## NaCl-type cadmium(II) telluride
DFT-PBE results
average DOS within approximately ±0.2 eV of the Fermi level: 0.413 states/eV per atom
Fermi-surface average of vF: 5.907 10⁵ m/s

## orthorhombic TiCuAl₂ [No. 65], on the lattice of TiTaAl2
DFT-PBE results
average DOS within approximately ±0.2 eV of the Fermi level: 0.739 states/eV per atom
Fermi-surface average of vF: 3.600 10⁵ m/s
max. atomic spin moment ms: 0.000 μ_B

## B2 W₀.₅Mo₀.₅
DFT (LDA) results
average DOS within approximately ±0.2 eV of the Fermi level: 0.535 states/eV per atom
Fermi-surface average of vF: 6.288 10⁵ m/s

## monoclinic Pd₂Ni₂SiGe₃ [No. 6], -1.5% biaxial strain in the (001) plane
DFT (LDA) results
average DOS within approximately ±0.2 eV of the Fermi level: 0.317 states/eV per atom